Simulation summary

Compound  Symmetry  Functional  Remark  Result
Co2PuCl8  P-1  r2SCAN+U+rVV10  -  energy above hull 47 meV/atom; density 4.33 g/cm³; formation energy with spin-orbit coupling -1.477 eV/atom
Na7US6  R3  r2SCAN meta-GGA  -  theoretical band gap 1.48 eV
Zn3Sn  P-1  r2SCAN meta-GGA  -  mean Bader charge (Zn) 0.02 e; mean Bader charge (Sn) -0.05 e
LaZn3  Cmcm  r2SCAN meta-GGA  -  interband ε2 (0.5 eV) 59; interband ε2 (0.75 eV) 45; interband ε2 (1 eV) 42; interband ε2 (1.25 eV) 31; interband ε2 (1.5 eV) 28; interband ε2 (2 eV) 28
CoNi3  I4/mmm  r2SCAN meta-GGA  metallic, and in good metals electrons carry most of the heat  bulk over shear modulus 2.07; longitudinal sound speed 6.23 km/s; transverse sound speed 3.38 km/s; mean sound speed 3.77 km/s; Debye temperature 511 K; minimum lattice thermal conductivity 1.5 W/(m K)
MgCoTeO6  P-31c  r2SCAN+U  -  hole mass (in the ab plane) 15 m_e; hole mass (along c) 4.6 m_e
C3H16N6O2S3  C2/c  r2SCAN+rVV10  -  field gradient Vzz (O) -13.5 ×10²¹ V/m²; field gradient's asymmetry (O) 0.82; quadrupole coupling size (O) 8.38 MHz; highest NQR line (O) 2.28 MHz
ZrIr4Sn6  I-42m  r2SCAN meta-GGA  metallic, and in good metals electrons carry most of the heat  bulk over shear modulus 2.57; longitudinal sound speed 4.38 km/s; transverse sound speed 2.22 km/s; mean sound speed 2.48 km/s; Debye temperature 268 K; minimum lattice thermal conductivity 0.64 W/(m K)
PrPt5  P6/mmm  r2SCAN meta-GGA  -  absorption of a small sphere in water (400 to 700 nm) 13 μm²/μm³; absorption of a small sphere in water (700 to 1350 nm) 4.0 μm²/μm³
Cs3KTe2O8  P-3m1  r2SCAN meta-GGA  -  electron mass (in the ab plane) 0.67 m_e; electron mass (along c) 0.56 m_e
Mg2CrI6  C2/m  r2SCAN+U+rVV10  -  hole density of states mass 2.5 m_e; effective density of valence states at 300 K 1e+20 per cm³; distance to the next valence band of its spin 0.75 eV
TiSeS  P21/m  HSE06 hybrid DFT  -  theoretical band gap 0.14 eV
V2Co3Ga3  Immm  r2SCAN meta-GGA  -  elastic constant (C11) 235 GPa; elastic constant (C12) 113 GPa; elastic constant (C13) 119 GPa; elastic constant (C22) 305 GPa; elastic constant (C23) 68.9 GPa; elastic constant (C33) 324 GPa
BaMgCuGe2  I-4m2  r2SCAN meta-GGA  -  electrons per atom (filled shells, Ge 4p) 3.7; band centre from the Fermi level (filled shells, Ge 4p) -2.22 eV
Y2TiRh5B2  P4/mbm  r2SCAN meta-GGA  -  states at the Fermi level 0.26 per eV per atom
WGeAs  C2/m  r2SCAN meta-GGA  -  colour CIELAB (L*) 74; colour CIELAB (a*) -2; colour CIELAB (b*) -1; colour CIELAB (C*) 2
Ti10CoSnSb4  I422  r2SCAN meta-GGA  -  electrons per atom (filled shells, Sn 5p) 3.3; band centre from the Fermi level (filled shells, Sn 5p) -3.21 eV; electrons per atom (filled shells, Sb 5s) 1.5; band centre from the Fermi level (filled shells, Sb 5s) -10.41 eV; electrons per atom (filled shells, Sb 5p) 3.8; band centre from the Fermi level (filled shells, Sb 5p) -3.80 eV
SrZnAsCl  R-3m  r2SCAN+rVV10  -  volume 25.1 Å³/atom
Tutton's salt Cs2Ni(SO4)2·6H2O  -  r2SCAN+U  -  formation energy -1.44 eV/atom
SrLu2F8  C2/m  r2SCAN meta-GGA  -  r2SCAN gap without the coupling 7.46 eV
LiNp5S8  P1  r2SCAN meta-GGA  -  net magnetic moment 1.43 μB/atom
TlCdBrCl2  Cmcm  HSE06 hybrid DFT  -  theoretical least direct gap 3.79 eV; theoretical band gap with spin-orbit coupling 3.59 eV; theoretical least direct gap with spin-orbit coupling 3.77 eV
Ti4V3Co5  Amm2  r2SCAN meta-GGA  -  formation energy -0.22 eV/atom
NaGa(TeO3)2  Pbca  r2SCAN meta-GGA  -  electron mass (along c) 0.57 m_e; electron mass (along b) 0.59 m_e; electron mass (along a) 0.80 m_e
Y3ScC2Te2  P3m1  r2SCAN meta-GGA  -  plasma frequency 1.73 eV; rms Fermi velocity 4.54 ×10⁵ m/s; resistivity times mean free path 79.4 ×10⁻¹⁶ Ω m²; lowest plasma frequency 1.10 eV; highest plasma frequency 1.97 eV; resistivity times mean free path along best axis 62.4 ×10⁻¹⁶ Ω m²
NaBa2TcH6  Fm-3m  r2SCAN meta-GGA  -  elastic constant (C11) 102 GPa; elastic constant (C12) 28.3 GPa; elastic constant (C44) 28.4 GPa
MgPdPtAu  Pmmm  r2SCAN meta-GGA  -  permittivity at 633 nm (ε1) -3.3; permittivity at 633 nm (ε2) 24
Sr2Ni3PtGe4  P-4m2  r2SCAN meta-GGA  -  electrons per atom (filled shells, Ge 4p) 3.2; band centre from the Fermi level (filled shells, Ge 4p) -3.18 eV
AgMnSnSe4  Imma  r2SCAN meta-GGA  -  electrons per atom (filled shells, Ag 4d) 9.8; band centre from the Fermi level (filled shells, Ag 4d) -3.87 eV; electrons per atom (filled shells, Mn 3d) 5.3; band centre from the Fermi level (filled shells, Mn 3d) -3.52 eV; electrons per atom (filled shells, Sn 5s) 1.3; band centre from the Fermi level (filled shells, Sn 5s) -8.15 eV
La2Cu4GaAl3  P-4m2  r2SCAN meta-GGA  -  electrons per atom (filled shells, La 5d) 2.3; band centre from the Fermi level (filled shells, La 5d) -2.12 eV; electrons per atom (filled shells, La 4f) 0.1; band centre from the Fermi level (filled shells, La 4f) -1.69 eV; electrons per atom (filled shells, Cu 3d) 9.7; band centre from the Fermi level (filled shells, Cu 3d) -3.29 eV
C7H13Cl2N3OPt  P-1  r2SCAN+rVV10  -  electrons per atom (filled shells, N 2p) 3.8; band centre from the valence band top (filled shells, N 2p) -6.00 eV; electrons per atom (filled shells, H 1s) 0.5; band centre from the valence band top (filled shells, H 1s) -6.11 eV; electrons per atom (filled shells, Pt 5d) 8.5; band centre from the valence band top (filled shells, Pt 5d) -1.41 eV
CrNi9Ge2  P4/mmm  r2SCAN meta-GGA  -  interband ε2 (3 eV) 13; interband ε2 (5 eV) 7.2